{"formula": "Ta4WV", "sg": "P4/mmm, #123", "xc": "PET-MAD-S 1.6 (machine-learned potential)", "elastic constant C44 [GPa]": 57.88, "Poisson's ratio (Hill average)": 0.349, "longitudinal speed of sound in a polycrystal [km/s]": 3.825, "transverse speed of sound in a polycrystal [km/s]": 1.844, "elastic Debye temperature [K]": 240.0}
{"formula": "LiTi2Ir3", "sg": "P4/mmm", "xc": "SevenNet-l3i5 (machine-learned potential)", "elastic constant C44 [GPa]": 83.81, "Poisson's ratio (Hill average)": 0.383}
{"formula": "Cs2SiH6", "sg": "Fm-3m, #225", "xc": "DFT (LDA)", "elastic constant C44 [GPa]": 11.16, "Poisson's ratio (Hill average)": 0.308, "longitudinal speed of sound in a polycrystal [km/s]": 3.211, "transverse speed of sound in a polycrystal [km/s]": 1.690, "elastic Debye temperature [K]": 226.6}
{"formula": "Mg2YZn4", "sg": "I4/mmm, #139", "xc": "PET-OMAD-S (machine-learned potential)", "elastic constant C44 [GPa]": 22.65, "Poisson's ratio (Hill average)": 0.281, "longitudinal speed of sound in a polycrystal [km/s]": 4.408, "transverse speed of sound in a polycrystal [km/s]": 2.433, "elastic Debye temperature [K]": 309.2}
{"formula": "Ga2Al2P3Bi", "sg": "P3m1, #156", "xc": "PET-OMAD-S (machine-learned potential)", "elastic constant C44 [GPa]": 27.41, "Poisson's ratio (Hill average)": 0.307, "longitudinal speed of sound in a polycrystal [km/s]": 4.868, "transverse speed of sound in a polycrystal [km/s]": 2.568, "elastic Debye temperature [K]": 302.2}
{"formula": "Al5As4Sb", "sg": "I-4", "xc": "PET-MAD-S 1.6 (machine-learned potential)", "elastic constant C44 [GPa]": 48.51, "Poisson's ratio (Hill average)": 0.252, "Vickers hardness (empirical estimate) [GPa]": 5.624, "longitudinal speed of sound in a polycrystal [km/s]": 5.421, "transverse speed of sound in a polycrystal [km/s]": 3.120, "elastic Debye temperature [K]": 356.9}
{"formula": "In2GaP2Sb", "sg": "P3m1, #156", "xc": "PET-OMat-S (machine-learned potential)", "elastic constant C44 [GPa]": 24.11, "Poisson's ratio (Hill average)": 0.292, "Vickers hardness (empirical estimate) [GPa]": 3.602, "longitudinal speed of sound in a polycrystal [km/s]": 4.103, "transverse speed of sound in a polycrystal [km/s]": 2.223, "elastic Debye temperature [K]": 244.1}
{"formula": "V4C", "sg": "I41/amd, #141", "xc": "PET-OMAD-S (machine-learned potential)", "elastic constant C44 [GPa]": 90.47, "Poisson's ratio (Hill average)": 0.321, "longitudinal speed of sound in a polycrystal [km/s]": 7.539, "transverse speed of sound in a polycrystal [km/s]": 3.872, "elastic Debye temperature [K]": 572.2}
{"formula": "HfTaC2", "sg": "P4/mmm", "xc": "PET-OMAD-S (machine-learned potential)", "elastic constant C44 [GPa]": 128.0, "Poisson's ratio (Hill average)": 0.240, "longitudinal speed of sound in a polycrystal [km/s]": 5.959, "transverse speed of sound in a polycrystal [km/s]": 3.484, "elastic Debye temperature [K]": 509.6}
{"formula": "Na4Zn", "sg": "I4/mmm", "xc": "DFT-HSE06", "elastic constant C44 [GPa]": 7.27, "Poisson's ratio (Hill average)": 0.320, "longitudinal speed of sound in a polycrystal [km/s]": 2.983, "transverse speed of sound in a polycrystal [km/s]": 1.535, "elastic Debye temperature [K]": 161.2}
{"formula": "Y2Sc3In2N7", "sg": "R3m, #160", "xc": "PET-OMat-S (machine-learned potential)", "elastic constant C44 [GPa]": 85.60, "Poisson's ratio (Hill average)": 0.252, "longitudinal speed of sound in a polycrystal [km/s]": 7.164, "transverse speed of sound in a polycrystal [km/s]": 4.127, "elastic Debye temperature [K]": 582.5}
{"formula": "ordered Mg0.75Hg0.25Se", "sg": "P-43m, #215", "xc": "DFT-r2SCAN", "elastic constant C44 [GPa]": 24.42, "Poisson's ratio (Hill average)": 0.350, "longitudinal speed of sound in a polycrystal [km/s]": 3.994, "transverse speed of sound in a polycrystal [km/s]": 1.917, "elastic Debye temperature [K]": 214.0}
{"formula": "In2GaSb3", "sg": "I-4m2, #119", "xc": "DFT-PBEsol", "elastic constant C44 [GPa]": 29.56, "Poisson's ratio (Hill average)": 0.283, "Vickers hardness (empirical estimate) [GPa]": 3.456, "longitudinal speed of sound in a polycrystal [km/s]": 3.659, "transverse speed of sound in a polycrystal [km/s]": 2.012, "elastic Debye temperature [K]": 209.2}
{"formula": "Hf4Ga2CN", "sg": "P-3m1, #164", "xc": "PET-MAD-S 1.6 (machine-learned potential)", "elastic constant C44 [GPa]": 117.0, "Poisson's ratio (Hill average)": 0.200, "longitudinal speed of sound in a polycrystal [km/s]": 5.057, "transverse speed of sound in a polycrystal [km/s]": 3.095, "elastic Debye temperature [K]": 405.3}
{"formula": "TiTaWPt", "sg": "P4mm, #99", "xc": "MACE-MPA-0 (machine-learned potential)", "elastic constant C44 [GPa]": 80.95, "Poisson's ratio (Hill average)": 0.331, "longitudinal speed of sound in a polycrystal [km/s]": 4.599, "transverse speed of sound in a polycrystal [km/s]": 2.310, "elastic Debye temperature [K]": 303.4}
{"formula": "InAlS2", "sg": "I4/mcm", "xc": "PET-OMat-S (machine-learned potential)", "elastic constant C44 [GPa]": 19.82, "Poisson's ratio (Hill average)": 0.210, "longitudinal speed of sound in a polycrystal [km/s]": 4.112, "transverse speed of sound in a polycrystal [km/s]": 2.493, "elastic Debye temperature [K]": 285.5}
{"formula": "SrCdAg5", "sg": "I-4m2, #119", "xc": "DFT-PBEsol", "elastic constant C44 [GPa]": 18.87, "Poisson's ratio (Hill average)": 0.362, "longitudinal speed of sound in a polycrystal [km/s]": 3.546, "transverse speed of sound in a polycrystal [km/s]": 1.649, "elastic Debye temperature [K]": 203.3}
{"formula": "Cs2CdO2", "sg": "I4/mmm, #139", "xc": "PET-OMat-S (machine-learned potential)", "elastic constant C44 [GPa]": 7.90, "Poisson's ratio (Hill average)": 0.313, "longitudinal speed of sound in a polycrystal [km/s]": 2.609, "transverse speed of sound in a polycrystal [km/s]": 1.362, "elastic Debye temperature [K]": 145.7}
{"formula": "ZrRu6P4", "sg": "P-6m2, #187", "xc": "PET-OMAD-S (machine-learned potential)", "elastic constant C44 [GPa]": 77.57, "Poisson's ratio (Hill average)": 0.326, "longitudinal speed of sound in a polycrystal [km/s]": 6.420, "transverse speed of sound in a polycrystal [km/s]": 3.260, "elastic Debye temperature [K]": 457.5}
{"formula": "MgRh2Si", "sg": "Fm-3m, #225", "xc": "DFT-PBEsol", "elastic constant C44 [GPa]": 84.99, "Poisson's ratio (Hill average)": 0.327, "longitudinal speed of sound in a polycrystal [km/s]": 6.120, "transverse speed of sound in a polycrystal [km/s]": 3.103, "elastic Debye temperature [K]": 439.3}
{"formula": "SrCaSbI", "sg": "R3m, #160", "xc": "PET-OMAD-S (machine-learned potential)", "elastic constant C44 [GPa]": 13.84, "Poisson's ratio (Hill average)": 0.253, "longitudinal speed of sound in a polycrystal [km/s]": 3.152, "transverse speed of sound in a polycrystal [km/s]": 1.813, "elastic Debye temperature [K]": 182.0}
{"formula": "BeHg2Te3", "sg": "P3m1, #156", "xc": "PET-MAD-S 1.6 (machine-learned potential)", "elastic constant C44 [GPa]": 16.02, "Poisson's ratio (Hill average)": 0.330, "longitudinal speed of sound in a polycrystal [km/s]": 3.025, "transverse speed of sound in a polycrystal [km/s]": 1.524, "elastic Debye temperature [K]": 161.8}
{"formula": "MgCaScIn", "sg": "F-43m, #216", "xc": "DFT-PBEsol", "elastic constant C44 [GPa]": 49.43, "Drude plasma energy (mean over directions) [eV]": 2.445, "resistivity times mean free path, ρλ (mean over directions) [10⁻¹⁶ Ω m²]": 27.27, "Poisson's ratio (Hill average)": 0.234, "longitudinal speed of sound in a polycrystal [km/s]": 4.827, "transverse speed of sound in a polycrystal [km/s]": 2.843}
{"formula": "LaAgIn3", "sg": "I4mm, #107", "xc": "MACE-MPA-0 (machine-learned potential)", "elastic constant C44 [GPa]": 22.93, "Poisson's ratio (Hill average)": 0.350, "longitudinal speed of sound in a polycrystal [km/s]": 3.438, "transverse speed of sound in a polycrystal [km/s]": 1.651, "elastic Debye temperature [K]": 186.4}
{"formula": "CdNiSnSe4", "sg": "I-4, #82", "xc": "MACE-MPA-0 (machine-learned potential)", "remark": "not the ground state", "elastic constant C44 [GPa]": 19.79, "Poisson's ratio (Hill average)": 0.281, "longitudinal speed of sound in a polycrystal [km/s]": 2.737, "transverse speed of sound in a polycrystal [km/s]": 1.509, "elastic Debye temperature [K]": 167.8}
{"formula": "Sc2YAl2N5", "sg": "R3m", "xc": "SevenNet-0+D3(BJ) (machine-learned potential)", "elastic constant C44 [GPa]": 116.1, "Poisson's ratio (Hill average)": 0.328, "longitudinal speed of sound in a polycrystal [km/s]": 8.832, "transverse speed of sound in a polycrystal [km/s]": 4.467, "elastic Debye temperature [K]": 676.3}
{"formula": "TiPt2S5Se", "sg": "P3m1", "xc": "rVV10", "elastic constant C44 [GPa]": 18.69, "Poisson's ratio (Hill average)": 0.242}
{"formula": "Na2Li2CaP2", "sg": "R-3m", "xc": "PET-OMAD-S (machine-learned potential)", "elastic constant C44 [GPa]": 28.62, "Poisson's ratio (Hill average)": 0.189, "longitudinal speed of sound in a polycrystal [km/s]": 6.106, "transverse speed of sound in a polycrystal [km/s]": 3.782, "elastic Debye temperature [K]": 463.8}
{"formula": "Ti6CSb", "sg": "R-3, #148", "xc": "MACE-MPA-0 (machine-learned potential)", "elastic constant C44 [GPa]": 49.90, "Poisson's ratio (Hill average)": 0.303, "longitudinal speed of sound in a polycrystal [km/s]": 6.133, "transverse speed of sound in a polycrystal [km/s]": 3.261, "elastic Debye temperature [K]": 429.8}
{"formula": "Y3AuZn2", "sg": "P-3m1, #164", "xc": "MACE-MPA-0 (machine-learned potential)", "elastic constant C44 [GPa]": 28.43, "Poisson's ratio (Hill average)": 0.292, "longitudinal speed of sound in a polycrystal [km/s]": 3.862, "transverse speed of sound in a polycrystal [km/s]": 2.093, "elastic Debye temperature [K]": 243.8}
{"formula": "Co2In3", "sg": "P-3m1, #164", "xc": "DFT-HSE06", "remark": "doubtful", "elastic constant C44 [GPa]": 25.67, "Poisson's ratio (Hill average)": 0.286, "longitudinal speed of sound in a polycrystal [km/s]": 3.671, "transverse speed of sound in a polycrystal [km/s]": 2.009, "elastic Debye temperature [K]": 246.0}
{"formula": "In3TiRh4", "sg": "P4/mmm, #123", "xc": "PET-OMAD-S (machine-learned potential)", "elastic constant C44 [GPa]": 81.65, "Poisson's ratio (Hill average)": 0.332, "longitudinal speed of sound in a polycrystal [km/s]": 4.948, "transverse speed of sound in a polycrystal [km/s]": 2.480, "elastic Debye temperature [K]": 330.4}